Relaxed structures from a DFT study of interstitial C near the interface of SiO2 on the polar faces of 4H-SiC (model 3)

They can include metastable forms and reference structures, such as a clean host or a free molecule. Learned potentials proposed many of the starting structures, and made any amorphous part.

A periodic cell (C92H8O62Si119, charge +2), relaxed in r2SCAN:
281
Lattice="11.0972 0 0 -0.4268 11.089 0 -0.2774 0.1456 26.3739" pbc="T T T"
C 8.028 0.753 0.626
C 7.125 3.74 0.628
C 4.109 4.461 0.603
C 3.292 7.441 0.555
C 5.515 9.609 0.638
C 0.029 0.021 0.713
C 5.018 1.498 0.681
C 1.948 2.15 0.712
C 10.126 2.98 0.7
C 1.15 5.191 0.727
C 6.313 6.68 0.746
C 9.295 5.939 0.778
C 0.362 8.128 0.815
C 2.405 10.371 0.79
C 8.448 8.898 0.86
Si 3.704 2.718 1.231
Si 9.764 1.241 1.264
Si 6.722 2.003 1.292
Si 0.723 3.466 1.318
Si 8.843 4.199 1.304
Si 5.832 4.942 1.294
Si 2.861 5.705 1.263
Si 5.011 7.908 1.288
Si 4.174 10.862 1.262
Si -0.097 6.412 1.379
Si 7.994 7.079 1.408
Si 2.065 8.619 1.37
Si 7.117 10.2 1.369
Si 10.362 9.45 1.469
Si 1.633 0.52 1.585
C 3.711 2.73 3.149
C 9.723 1.247 3.176
C 6.723 1.994 3.173
C 0.741 3.467 3.206
C 8.846 4.205 3.192
C 5.853 4.949 3.176
C 2.878 5.703 3.165
C -0.103 6.425 3.246
C 8.008 7.172 3.245
C 5.007 7.913 3.177
C 2.046 8.637 3.248
C 7.161 10.133 3.215
C 4.162 10.856 3.172
C 10.163 9.393 3.283
C 1.608 0.511 3.375
Si 6.288 0.276 3.84
Si 8.433 2.481 3.83
Si 5.425 3.226 3.812
Si 2.451 3.973 3.824
Si 4.577 6.186 3.827
Si 3.337 1.02 3.876
Si 0.309 1.765 3.895
Si 10.56 4.7 3.858
Si 7.564 5.426 3.851
Si 1.61 6.914 3.873
Si 9.723 7.65 3.893
Si 6.71 8.401 3.852
Si 3.744 9.141 3.861
Si 0.782 9.862 3.947
Si 8.868 10.637 3.874
C 6.296 0.27 5.724
C 8.432 2.487 5.72
C 5.436 3.231 5.705
C 2.456 3.977 5.72
C 10.566 4.713 5.744
C 7.572 5.447 5.731
C 4.583 6.193 5.717
C 6.716 8.405 5.733
C 3.737 9.149 5.746
C 3.323 1.019 5.755
C 0.316 1.762 5.768
C 1.606 6.927 5.756
C 9.715 7.67 5.765
C 0.755 9.876 5.806
C 8.863 10.623 5.751
Si 6.718 2 6.348
Si 1.606 0.532 6.405
Si 9.709 1.263 6.383
Si 3.735 2.75 6.366
Si 0.753 3.49 6.385
Si 8.86 4.217 6.362
Si 5.858 4.959 6.353
Si 2.883 5.697 6.377
Si -0.098 6.438 6.394
Si 8.001 7.175 6.374
Si 5.008 7.912 6.375
Si 2.038 8.644 6.413
Si 10.138 9.392 6.416
Si 7.15 10.126 6.373
Si 4.166 10.871 6.383
C 6.716 2.001 8.223
C 3.728 2.754 8.242
C 8.866 4.229 8.235
C 5.857 4.967 8.231
C 8.007 7.184 8.249
C 1.599 0.536 8.289
C 9.711 1.263 8.251
C 0.757 3.495 8.267
C 2.879 5.706 8.261
C -0.095 6.456 8.277
C 5.005 7.914 8.256
C 2.03 8.656 8.294
C 10.139 9.402 8.296
C 7.151 10.122 8.252
C 4.158 10.873 8.257
Si 7.15 3.737 8.839
Si 8.003 0.766 8.863
Si 4.999 1.52 8.871
Si 2.035 2.266 8.919
Si 10.142 2.987 8.878
Si 4.148 4.472 8.891
Si 1.177 5.222 8.918
Si 9.294 5.962 8.887
Si 6.302 6.694 8.876
Si 3.302 7.421 8.928
Si 0.324 8.18 8.95
Si 8.437 8.898 8.925
Si 5.439 9.639 8.888
Si 2.451 10.385 8.917
Si 10.556 11.13 8.932
C 7.996 0.759 10.731
C 4.988 1.525 10.749
C 7.155 3.746 10.7
C 2.038 2.278 10.823
C 10.142 2.984 10.753
C 4.141 4.479 10.781
C 1.173 5.233 10.815
C 9.311 5.974 10.769
C 6.31 6.704 10.751
C 3.293 7.423 10.836
C 8.447 8.894 10.835
C 5.435 9.637 10.77
C 2.444 10.396 10.806
C 10.547 11.143 10.838
C 0.328 8.202 10.865
Si 6.715 2.013 11.284
Si 8.874 4.237 11.318
Si 5.867 4.976 11.319
Si 1.596 0.551 11.441
Si 9.659 1.284 11.428
Si 0.734 3.507 11.415
Si 8.016 7.15 11.448
Si 5.016 7.908 11.405
Si 7.147 10.129 11.392
Si 4.16 10.882 11.386
Si 3.754 2.771 11.468
Si 2.871 5.693 11.486
Si -0.092 6.472 11.467
Si 2.041 8.689 11.496
Si 10.139 9.431 11.523
C 6.71 1.998 13.091
C 8.902 4.255 13.141
C 5.85 4.986 13.136
C 1.594 0.59 13.323
C 0.705 3.52 13.294
C 5.021 7.879 13.283
C 7.131 10.113 13.266
C 4.174 10.883 13.263
C 9.606 1.302 13.35
C 3.785 2.783 13.443
C -0.066 6.491 13.384
C 8.019 7.111 13.379
C 2.071 8.722 13.431
C 2.868 5.677 13.452
C 10.141 9.465 13.492
Si 6.303 0.333 13.757
Si 0.229 1.8 13.846
Si 3.35 1.029 13.907
Si 8.278 2.652 13.862
Si 5.641 3.296 13.895
Si 10.513 4.765 13.885
Si 7.531 5.264 13.893
Si 4.636 6.136 13.898
Si 6.733 8.359 13.859
Si 2.384 3.916 14.047
Si 1.647 6.995 14.039
Si 9.71 7.685 14.026
Si 3.842 9.167 13.964
Si 8.763 10.675 14.01
Si 0.797 9.995 14.072
C 7.158 3.724 15.117
O 6.379 0.552 15.373
O 3.409 0.875 15.532
O 0.071 1.885 15.46
O 10.231 4.86 15.522
O 4.889 5.926 15.521
H 9.703 7.65 15.51
O 6.691 8.289 15.489
O 4.202 9.171 15.599
O 8.42 10.744 15.647
O 2.04 3.649 15.683
O 1.778 7.186 15.68
O 1.012 10.25 15.72
H 7.168 3.714 16.202
Si 7.055 11.155 16.441
Si 0.998 2.663 16.524
Si 5.527 8.796 16.497
Si 2.39 0.193 16.579
Si 10.533 4.92 17.1
Si 4.728 6.088 17.115
Si 1.891 6.767 17.234
O 1.683 1.457 17.341
O 6.276 9.999 17.296
O 7.765 1.313 17.421
O 0 3.462 17.525
O 3.192 5.863 17.51
O 5.175 7.596 17.524
O 0.6 5.91 17.555
O 2.751 10.586 17.798
O 5.574 5.019 17.984
O 9.332 5.56 18.009
O 1.898 7.902 18.398
Si 7.542 1.71 18.941
O 7.082 3.255 19.146
Si 5.809 4.228 19.364
Si 9.709 6.368 19.382
O 10.578 7.742 19.398
Si 2.584 10.649 19.398
O 6.443 0.756 19.686
O 8.964 1.5 19.693
Si 0.986 8.295 19.683
O 4.536 3.352 19.836
O 1.185 9.909 19.823
O 3.824 9.745 19.948
O 3.094 1.063 20.015
O 8.279 6.836 19.999
O 10.472 5.275 20.325
O 5.916 8.041 20.345
O 6.176 5.343 20.541
Si 6.849 6.797 20.676
Si 3.855 2.246 20.822
Si 4.781 9.021 20.992
O 1.442 7.682 21.135
Si 6.265 0.651 21.301
Si 9.066 1.648 21.284
O 9.502 3.141 21.643
O 5.001 1.546 21.743
Si 10.362 4.482 21.711
O 2.86 3.028 21.823
O 5.629 10.186 21.768
O 10.125 0.634 21.942
O 7.617 1.276 21.945
O 2.836 5.682 22.049
O 3.926 8.083 21.985
Si 2.544 7.267 22.24
O 7.255 7.046 22.378
O 0.657 4.247 22.458
Si 2.264 4.281 22.631
O 9.46 5.435 22.663
O 8.721 9.495 22.766
Si 9.459 10.904 23.295
Si 8.209 5.97 23.411
Si 7.777 8.402 23.453
O 2.107 7.546 23.817
O -0.193 11.011 24.044
O 2.62 4.233 24.227
O 7.374 4.997 24.302
O 8.612 7.262 24.266
O 8.857 0.425 24.376
O 6.599 8.852 24.423
O 7.39 2.471 24.62
O 5.151 3.837 24.646
O 4.044 9.015 24.636
O 6.198 0.145 24.683
O 4.17 6.313 24.749
Si 3.238 7.644 25.021
Si 7.548 0.961 25.138
Si 3.887 4.737 25.115
Si 6.681 3.8 25.158
O 9.452 9.247 25.167
Si 5.382 9.727 25.152
Si 0.809 0.354 25.494
O 1.35 1.924 25.663
O 1.721 10.493 25.738
H 4.726 1.631 25.958
H 9.883 3.147 25.975
H 0.821 5.338 26.002
H 6.096 6.826 26.026
H 9.03 6.131 26.062
H 0.136 8.294 26.097
C 8.739 9.138 26.065

A periodic cell (C92H8O62Si119, charge +2), relaxed in r2SCAN:
281
Lattice="11.0972 0 0 -0.4268 11.089 0 -0.2774 0.1456 26.3739" pbc="T T T"
C 4.113 4.5 0.593
C 3.262 7.482 0.576
C 0.021 0.079 0.738
C 8.019 0.797 0.653
C 5.009 1.526 0.677
C 1.954 2.191 0.736
C 10.119 3.025 0.71
C 7.117 3.765 0.661
C 1.153 5.229 0.725
C 6.306 6.709 0.741
C 0.314 8.184 0.651
C 5.504 9.646 0.661
C 9.279 5.968 0.768
C 8.528 8.969 0.773
C 2.367 10.411 0.799
Si 3.711 2.761 1.232
Si 9.737 1.294 1.278
Si 6.718 2.032 1.301
Si 0.714 3.49 1.334
Si 8.819 4.23 1.316
Si 5.838 4.981 1.299
Si 2.871 5.731 1.27
Si 8.01 7.199 1.341
Si 5.023 7.943 1.3
Si 4.191 10.889 1.271
Si -0.15 6.331 1.402
Si 2.143 8.678 1.422
Si 7.162 10.202 1.355
Si 10.136 9.569 1.465
Si 1.608 0.568 1.616
C 9.717 1.284 3.19
C 6.714 2.023 3.184
C 3.712 2.763 3.152
C 0.738 3.502 3.215
C 8.842 4.24 3.201
C 5.849 4.982 3.182
C 2.876 5.731 3.168
C -0.103 6.475 3.231
C 8.007 7.219 3.213
C 5.003 7.941 3.187
C 7.162 10.162 3.219
C 4.152 10.886 3.176
C 2.021 8.663 3.25
C 10.176 9.427 3.279
C 1.605 0.548 3.396
Si 6.291 0.303 3.844
Si 8.421 2.514 3.842
Si 5.426 3.258 3.821
Si 2.453 3.999 3.833
Si 7.561 5.474 3.84
Si 4.579 6.213 3.836
Si 3.337 1.055 3.887
Si 0.299 1.798 3.912
Si 10.548 4.722 3.866
Si 1.613 6.932 3.882
Si 9.702 7.695 3.887
Si 6.715 8.434 3.852
Si 3.752 9.173 3.869
Si 8.854 10.674 3.885
Si 0.765 9.904 3.958
C 6.291 0.293 5.727
C 8.427 2.514 5.728
C 5.433 3.257 5.711
C 2.453 4.002 5.724
C 10.563 4.745 5.743
C 7.568 5.478 5.725
C 4.577 6.217 5.721
C 6.713 8.429 5.733
C 3.728 9.174 5.747
C 3.32 1.046 5.762
C 0.312 1.79 5.778
C 1.601 6.952 5.755
C 9.711 7.697 5.759
C 0.752 9.903 5.811
C 8.861 10.648 5.758
Si 1.603 0.558 6.416
Si 9.704 1.29 6.393
Si 6.713 2.023 6.356
Si 3.734 2.775 6.376
Si 0.751 3.516 6.393
Si 8.851 4.245 6.364
Si 5.856 4.984 6.356
Si 2.88 5.72 6.384
Si -0.105 6.467 6.399
Si 7.996 7.2 6.377
Si 5.006 7.934 6.379
Si 2.032 8.67 6.421
Si 10.134 9.416 6.423
Si 7.144 10.149 6.378
Si 4.162 10.897 6.389
C 6.711 2.018 8.227
C 3.724 2.773 8.247
C 8.863 4.249 8.234
C 5.854 4.986 8.232
C 8.005 7.204 8.248
C 1.596 0.555 8.296
C 9.707 1.281 8.256
C 0.752 3.515 8.27
C 2.873 5.725 8.263
C -0.1 6.476 8.276
C 5.001 7.934 8.255
C 2.026 8.675 8.296
C 10.136 9.42 8.3
C 7.148 10.141 8.254
C 4.154 10.892 8.26
Si 7.146 3.753 8.843
Si 10.98 0.059 8.941
Si 7.998 0.783 8.871
Si 4.994 1.537 8.88
Si 2.032 2.284 8.929
Si 10.137 3.005 8.884
Si 4.144 4.489 8.897
Si 1.171 5.24 8.923
Si 9.289 5.98 8.891
Si 6.299 6.712 8.877
Si 3.298 7.439 8.932
Si 8.433 8.916 8.93
Si 5.435 9.658 8.893
Si 2.449 10.403 8.926
Si 0.32 8.197 8.957
C 7.992 0.771 10.736
C 7.15 3.756 10.699
C 6.307 6.716 10.748
C 10.972 0.066 10.843
C 4.984 1.536 10.756
C 2.034 2.29 10.828
C 10.137 2.994 10.755
C 4.135 4.491 10.782
C 1.165 5.244 10.814
C 9.306 5.985 10.768
C 3.288 7.435 10.833
C 8.445 8.906 10.835
C 5.432 9.651 10.77
C 2.444 10.408 10.812
C 0.325 8.211 10.867
Si 6.711 2.023 11.294
Si 8.868 4.248 11.321
Si 5.864 4.987 11.318
Si 9.656 1.294 11.438
Si 0.728 3.518 11.423
Si 8.012 7.16 11.448
Si 5.012 7.92 11.402
Si 7.143 10.139 11.398
Si 4.16 10.893 11.401
Si 1.595 0.561 11.45
Si 3.75 2.781 11.479
Si 2.861 5.704 11.486
Si -0.098 6.48 11.475
Si 2.039 8.699 11.503
Si 10.138 9.44 11.527
C 6.705 2.003 13.1
C 8.894 4.259 13.139
C 5.846 4.992 13.13
C 1.596 0.594 13.328
C 0.698 3.524 13.298
C 5.017 7.887 13.271
C 7.129 10.115 13.267
C 4.179 10.888 13.278
C 9.602 1.304 13.358
C 2.854 5.682 13.439
C -0.074 6.492 13.389
C 8.016 7.116 13.371
C 2.07 8.727 13.433
C 3.781 2.787 13.452
C 10.144 9.466 13.484
Si 6.311 0.338 13.779
Si 3.351 1.03 13.927
Si 0.229 1.801 13.854
Si 8.273 2.659 13.87
Si 5.637 3.306 13.901
Si 10.502 4.764 13.895
Si 7.525 5.271 13.893
Si 4.621 6.145 13.873
Si 6.728 8.358 13.856
Si 1.64 7.001 14.043
Si 9.705 7.689 14.027
Si 3.843 9.167 13.973
Si 8.767 10.666 14.008
Si 2.378 3.92 14.052
Si 0.796 9.999 14.079
C 7.153 3.734 15.118
O 6.429 0.556 15.394
O 3.415 0.851 15.548
O 0.081 1.873 15.465
O 10.197 4.831 15.523
O 4.839 5.943 15.484
H 9.692 7.657 15.509
O 6.688 8.257 15.481
O 4.209 9.15 15.604
O 8.444 10.68 15.64
O 2.04 3.645 15.683
O 1.764 7.2 15.678
O 1.006 10.248 15.722
H 7.159 3.729 16.203
Si 1.006 2.654 16.533
Si 5.531 8.75 16.506
Si 7.093 11.103 16.457
Si 2.391 0.174 16.602
Si 10.499 4.886 17.109
Si 4.691 6.05 17.081
Si 1.851 6.757 17.233
O 1.698 1.452 17.349
O 6.283 9.956 17.291
O 7.891 1.211 17.459
O -0.003 3.439 17.526
O 0.562 5.894 17.511
O 3.157 5.864 17.498
O 5.186 7.538 17.519
O 5.501 4.87 17.81
O 2.72 10.536 17.82
O 9.302 5.487 18.031
O 1.826 7.859 18.421
Si 7.588 1.67 18.951
O 7.024 3.179 19.026
Si 5.712 4.105 19.212
Si 9.619 6.274 19.438
O 10.497 7.655 19.432
Si 2.574 10.536 19.429
O 4.454 3.179 19.643
O 6.531 0.674 19.694
Si 0.9 8.227 19.706
O 8.989 1.615 19.771
O 1.15 9.834 19.848
O 3.823 9.617 19.934
O 8.176 6.679 20.027
O 3.063 0.935 20.084
O 5.972 5.215 20.362
O 10.418 5.184 20.36
O 5.873 7.875 20.513
Si 3.851 2.176 20.769
Si 6.763 6.556 20.78
Si 4.775 8.938 21.04
O 1.348 7.625 21.169
Si 6.28 0.596 21.301
Si 9.042 1.703 21.369
O 5.038 1.548 21.686
O 2.928 3.035 21.785
O 9.394 3.195 21.837
Si 10.351 4.492 21.809
O 5.579 10.156 21.773
O 10.139 0.687 21.992
O 7.617 1.209 21.996
O 2.794 5.693 22.104
O 3.819 8.127 22.066
Si 2.472 7.27 22.266
O 0.685 4.133 22.447
O 7.098 6.408 22.374
Si 2.285 4.245 22.618
O 9.649 5.553 22.797
O 8.748 9.639 23.241
Si 8.251 5.998 23.409
Si 9.484 11.077 23.408
O 2.011 7.597 23.856
O -0.144 11.005 24.105
O 2.677 4.204 24.219
O 8.682 7.283 24.294
Si 8.055 8.736 24.383
O 9.036 0.813 24.481
O 7.746 4.954 24.515
O 6.457 8.636 24.534
O 7.17 2.454 24.643
O 5.261 4.112 24.603
H 0.073 8.474 24.698
O 3.951 9.127 24.688
O 5.949 11.125 24.662
O 4.093 6.408 24.762
Si 3.184 7.729 25.017
Si 3.905 4.818 25.091
Si 7.588 1.012 25.168
Si 6.748 3.891 25.176
Si 5.38 9.694 25.174
Si 0.783 0.419 25.539
O 1.376 1.959 25.693
C 0.015 8.475 25.772
O 8.588 9.396 25.777
O 1.686 10.511 25.78
H 4.741 1.662 25.952
H 9.868 3.188 25.985
H 0.809 5.361 26.001
H 6.048 6.854 26.02
H 9.044 6.114 26.053

A periodic cell (C92H8O62Si119, charge +3, net moment 1 μB), relaxed in r2SCAN:
281
Lattice="11.0972 0 0 -0.4268 11.089 0 -0.2774 0.1456 26.3739" pbc="T T T"
C 8.033 0.794 0.649
C 4.127 4.498 0.59
C 3.277 7.479 0.575
C 0.328 8.182 0.648
C 0.035 0.077 0.735
C 5.022 1.523 0.674
C 1.969 2.189 0.732
C 10.133 3.023 0.706
C 7.131 3.763 0.658
C 1.167 5.227 0.721
C 6.319 6.707 0.738
C 5.517 9.643 0.658
C 9.293 5.966 0.764
C 8.541 8.966 0.769
C 2.38 10.408 0.796
Si 3.725 2.759 1.225
Si 9.75 1.291 1.27
Si 6.732 2.029 1.293
Si 0.728 3.488 1.326
Si 8.832 4.228 1.309
Si 5.851 4.978 1.292
Si 2.885 5.729 1.264
Si 8.023 7.197 1.334
Si 5.037 7.94 1.294
Si 7.176 10.199 1.348
Si 4.204 10.886 1.263
Si -0.136 6.33 1.394
Si 2.155 8.674 1.416
Si 10.15 9.567 1.458
Si 1.621 0.565 1.611
C 3.726 2.76 3.149
C 9.73 1.282 3.187
C 6.727 2.021 3.181
C 0.751 3.5 3.212
C 8.856 4.238 3.198
C 5.862 4.98 3.179
C 2.89 5.728 3.166
C -0.09 6.473 3.227
C 8.021 7.216 3.21
C 5.016 7.939 3.184
C 2.035 8.66 3.248
C 7.175 10.159 3.216
C 4.166 10.884 3.173
C 10.189 9.425 3.276
C 1.618 0.546 3.393
Si 6.304 0.3 3.835
Si 8.434 2.511 3.833
Si 5.44 3.256 3.813
Si 2.466 3.996 3.825
Si 7.574 5.472 3.832
Si 4.592 6.21 3.828
Si 6.728 8.431 3.843
Si 3.35 1.053 3.879
Si 0.312 1.796 3.904
Si 10.562 4.72 3.857
Si 1.626 6.929 3.873
Si 9.715 7.693 3.878
Si 3.765 9.17 3.861
Si 8.867 10.671 3.877
Si 0.778 9.902 3.95
C 6.304 0.29 5.724
C 8.44 2.512 5.725
C 5.446 3.254 5.708
C 2.466 3.998 5.722
C 10.576 4.742 5.74
C 7.581 5.476 5.722
C 4.59 6.214 5.719
C 6.726 8.426 5.73
C 3.741 9.171 5.744
C 3.333 1.043 5.759
C 0.325 1.788 5.776
C 1.614 6.949 5.752
C 9.724 7.695 5.756
C 0.766 9.9 5.808
C 8.874 10.646 5.755
Si 6.726 2.02 6.346
Si 5.869 4.981 6.347
Si 1.616 0.555 6.406
Si 9.717 1.287 6.383
Si 3.747 2.772 6.367
Si 0.764 3.514 6.384
Si 8.865 4.243 6.354
Si 2.894 5.717 6.375
Si -0.091 6.464 6.389
Si 8.01 7.198 6.367
Si 5.019 7.931 6.369
Si 2.045 8.667 6.411
Si 10.148 9.414 6.414
Si 7.157 10.146 6.369
Si 4.176 10.894 6.38
C 6.724 2.016 8.225
C 3.737 2.771 8.245
C 8.876 4.247 8.232
C 5.866 4.984 8.229
C 8.018 7.201 8.246
C 1.609 0.553 8.293
C 9.719 1.278 8.254
C 0.765 3.513 8.268
C 2.886 5.722 8.261
C -0.086 6.474 8.273
C 5.013 7.931 8.253
C 2.039 8.673 8.293
C 10.149 9.418 8.297
C 7.16 10.138 8.252
C 4.166 10.889 8.257
Si 7.16 3.749 8.835
Si 10.994 0.055 8.934
Si 8.012 0.779 8.864
Si 5.008 1.533 8.873
Si 2.046 2.281 8.922
Si 10.151 3.001 8.877
Si 4.158 4.485 8.89
Si 1.186 5.237 8.916
Si 9.305 5.977 8.884
Si 6.313 6.709 8.87
Si 3.312 7.435 8.926
Si 0.334 8.194 8.95
Si 8.447 8.913 8.924
Si 5.448 9.653 8.886
Si 2.462 10.399 8.919
C 8.002 0.768 10.734
C 7.161 3.755 10.696
C 6.318 6.715 10.746
C -0.114 0.065 10.841
C 4.993 1.535 10.754
C 2.045 2.29 10.826
C 10.149 2.992 10.754
C 4.145 4.49 10.781
C 1.176 5.243 10.812
C 9.319 5.985 10.767
C 3.298 7.434 10.831
C 8.456 8.905 10.834
C 5.442 9.649 10.768
C 2.454 10.408 10.809
C 0.336 8.211 10.866
Si 6.718 2.025 11.292
Si 8.874 4.251 11.32
Si 5.871 4.989 11.317
Si 9.661 1.296 11.439
Si 0.736 3.521 11.424
Si 8.019 7.162 11.449
Si 5.019 7.921 11.402
Si 7.149 10.139 11.398
Si 4.167 10.894 11.401
Si 1.603 0.564 11.452
Si 3.759 2.784 11.48
Si 2.87 5.706 11.488
Si -0.088 6.483 11.478
Si 2.048 8.702 11.504
Si 10.146 9.441 11.53
C 6.718 1.998 13.099
C 8.909 4.253 13.137
C 5.861 4.988 13.13
C 1.607 0.593 13.328
C 0.71 3.522 13.297
C 5.029 7.88 13.27
C 7.141 10.108 13.267
C 4.191 10.885 13.277
C 9.613 1.3 13.357
C 2.866 5.678 13.439
C -0.059 6.491 13.393
C 8.033 7.109 13.372
C 2.083 8.727 13.43
C 3.796 2.784 13.452
C 10.157 9.464 13.484
Si 6.319 0.335 13.788
Si 3.359 1.029 13.935
Si 0.237 1.803 13.863
Si 8.275 2.665 13.883
Si 5.646 3.306 13.91
Si 10.511 4.767 13.909
Si 7.532 5.27 13.905
Si 4.63 6.142 13.885
Si 6.735 8.354 13.866
Si 9.715 7.69 14.039
Si 3.853 9.167 13.982
Si 8.773 10.664 14.019
Si 2.386 3.921 14.062
Si 1.654 7.006 14.054
Si 0.807 10.001 14.088
C 7.16 3.738 15.124
O 6.446 0.558 15.396
O 0.086 1.878 15.469
O 10.188 4.822 15.526
O 4.855 5.933 15.487
H 9.7 7.658 15.52
O 6.696 8.248 15.485
O 3.426 0.846 15.551
O 4.226 9.152 15.604
O 8.452 10.676 15.644
O 2.048 3.64 15.683
O 1.792 7.214 15.68
O 1.017 10.25 15.724
H 7.164 3.731 16.21
Si 1.012 2.654 16.544
Si 5.541 8.745 16.516
Si 7.104 11.104 16.471
Si 2.404 0.171 16.615
Si 10.5 4.889 17.117
Si 4.7 6.039 17.091
Si 1.864 6.759 17.238
O 1.707 1.451 17.35
O 6.293 9.953 17.293
O 7.905 1.214 17.461
O 0.006 3.443 17.529
O 0.565 5.903 17.478
O 3.163 5.851 17.488
O 5.188 7.532 17.519
O 5.513 4.862 17.811
O 2.733 10.53 17.823
O 9.307 5.492 18.034
O 1.841 7.851 18.429
Si 7.603 1.671 18.96
O 7.039 3.18 19.022
Si 5.726 4.1 19.22
Si 9.625 6.276 19.447
O 10.509 7.652 19.426
Si 2.587 10.532 19.438
O 4.468 3.173 19.641
O 6.545 0.672 19.694
Si 0.909 8.225 19.714
O 9.006 1.614 19.77
O 1.16 9.832 19.845
O 3.836 9.613 19.934
O 8.184 6.682 20.031
O 3.075 0.934 20.081
O 5.984 5.213 20.363
O 10.43 5.18 20.356
O 5.88 7.87 20.512
Si 3.863 2.173 20.772
Si 6.771 6.555 20.787
Si 4.786 8.935 21.046
O 1.355 7.625 21.174
Si 6.294 0.592 21.303
Si 9.058 1.701 21.37
O 5.051 1.544 21.685
O 2.941 3.033 21.783
O 9.405 3.195 21.835
Si 10.363 4.49 21.808
O 5.591 10.153 21.775
O 10.155 0.685 21.99
O 7.632 1.206 21.994
O 2.805 5.691 22.102
O 3.826 8.127 22.069
Si 2.481 7.267 22.268
O 0.696 4.131 22.445
O 7.107 6.408 22.38
Si 2.296 4.242 22.616
O 9.661 5.556 22.789
O 8.761 9.635 23.237
Si 8.265 5.996 23.408
Si 9.499 11.072 23.404
O 2.02 7.592 23.859
O -0.129 10.998 24.102
O 2.689 4.202 24.218
O 8.697 7.28 24.297
Si 8.069 8.732 24.379
O 9.053 0.808 24.48
O 7.764 4.951 24.515
O 6.472 8.633 24.535
O 7.184 2.451 24.64
O 5.276 4.11 24.599
H 0.085 8.477 24.694
O 3.963 9.126 24.686
O 5.963 11.122 24.659
O 4.108 6.407 24.761
Si 3.198 7.727 25.013
Si 3.919 4.816 25.085
Si 7.603 1.009 25.16
Si 6.763 3.888 25.17
Si 5.394 9.691 25.169
Si 0.798 0.416 25.533
O 1.392 1.955 25.69
C 0.028 8.477 25.769
O 8.605 9.392 25.775
O 1.698 10.505 25.779
H 4.755 1.66 25.948
H 9.881 3.186 25.981
H 0.824 5.358 25.997
H 9.055 6.112 26.049
H 6.061 6.852 26.017
